* hexagonal Mg3Rh2PdIn3 [P-62m]: DFT (PBEsol) DOS within ~0.4 eV of E_F 0.443 states/eV per atom
* tetragonal Ti4Pd4Zn [I4/mmm], point defect v_Ti^{0}, 27-atom host supercell: optB88-vdW DOS within ~0.4 eV of E_F 0.970 states/eV per atom
* tetragonal GeP [I4mm], neutral Ge vacancy, 32-atom cell: r2SCAN meta-GGA DOS within ~0.4 eV of E_F 0.245 states/eV per atom
* tetragonal La2Cr2CSi2 [I4/mmm]: vdW-DF2 DOS within ~0.4 eV of E_F 0.877 states/eV per atom
* triclinic Ta3Ti2VC6 [P-1], point defect H_i^{0}, 24-atom host supercell: rMS-RPBEl DOS within ~0.4 eV of E_F 0.307 states/eV per atom
* orthorhombic PtNi5Al6 [Cmmm], point defect v_Ni^{0} (site 2 of 3), 36-atom host supercell: DFT (PBEsol) DOS within ~0.4 eV of E_F 0.417 states/eV per atom
* hexagonal MgAu6Ag [P-6m2]: r²SCAN+SOC DOS within ~0.4 eV of E_F 0.302 states/eV per atom
* monoclinic ordered Sn0.3Ge0.6Si0.1 [Cm], point defect Al_Ge (site 2 of 6), 1/18 substitution: r2SCAN meta-GGA DOS within ~0.4 eV of E_F 0.148 states/eV per atom
* orthorhombic MnFeAl2 [Cmcm], point defect Al_Fe^{0}, 32-atom host supercell: r2SCAN meta-GGA (remark: doubtful) DOS within ~0.4 eV of E_F 0.532 states/eV per atom, spin polarization around the Fermi energy -38.94 %, M_tot per cell 34.63 Bohr magnetons, largest single-site spin moment (m_max) 3.400 Bohr magnetons
* rhombohedral Hf2S3 [R-3]: DFT (PBEsol) (remark: doubtful: it relaxed to a cell whose proportions differ from the given one's by over 8%) DOS within ~0.4 eV of E_F 0.369 states/eV per atom
* hexagonal ordered Ta0.6Nb0.4N [P-6m2], point defect C_N (next to 6 Nb), 20% C-doped: HSE06 hybrid DFT DOS within ~0.4 eV of E_F 0.224 states/eV per atom
* Hf2Ti2P5 [C2/m]: TPSS DOS within ~0.4 eV of E_F 0.384 states/eV per atom, mixing energy relative to Ti4P5 and Hf4P5 in the I4/m structure 22.95 meV/atom
* monoclinic La5PbSiO12 [C2]: HSE12 DOS within ~0.4 eV of E_F 0.262 states/eV per atom
* orthorhombic ZnVAlO4 [Imma], point defect Ti_V, 1/4 substitution: DFT (PBEsol) DOS within ~0.4 eV of E_F 0.314 states/eV per atom, spin polarization around the Fermi energy 88.65 %, M_tot per cell 7 Bohr magnetons, largest single-site spin moment (m_max) 1.751 Bohr magnetons
* monoclinic ZrTi4Mn [C2/m], point defect Ta_Zr, 16.7% Ta-doped: r²SCAN+rVV10 DOS within ~0.4 eV of E_F 0.889 states/eV per atom
* Hf2RhAl3 [R-3m], neutral Al-on-Rh antisite, 24-atom cell: HISS DOS within ~0.4 eV of E_F 0.481 states/eV per atom
* Ag5AuSn2 [Amm2]: SG4 (remark: doubtful) DOS within ~0.4 eV of E_F 0.311 states/eV per atom
* rhombohedral Ta7Nb7V7C13P [R3]: DFT (PBEsol) DOS within ~0.4 eV of E_F 0.472 states/eV per atom
* SrLa2Rh9 [R-3m]: HSE06 hybrid DFT DOS within ~0.4 eV of E_F 0.666 states/eV per atom
* Ca2Pd4InSb3 [P-4m2], neutral In-on-Sb antisite (4-fold site), 30-atom cell: DFT (PBEsol) DOS within ~0.4 eV of E_F 0.486 states/eV per atom
* hexagonal LaPt6Ga4 [P-6m2], point defect La_Ga^{0} (9-fold site), 33-atom host supercell: HSE06 hybrid DFT DOS within ~0.4 eV of E_F 0.297 states/eV per atom
* AlGa3Bi4S8 [P-1]: r2SCAN meta-GGA (remark: doubtful) DOS within ~0.4 eV of E_F 0.112 states/eV per atom
* cubic CaLa3Se4 [Pm-3m], point defect Se_Ca^{0}, 32-atom host supercell: r²SCAN+D3(BJ)-ATM DOS within ~0.4 eV of E_F 0.349 states/eV per atom
* tetragonal CrN [I4/mmm]: DFT (PBEsol) DOS within ~0.4 eV of E_F 0.787 states/eV per atom, largest single-site spin moment (m_max) 1.960 Bohr magnetons; vs experiment: CrN (orthorhombic, Pnma): ordered moment = 2.4 μB (for Cr)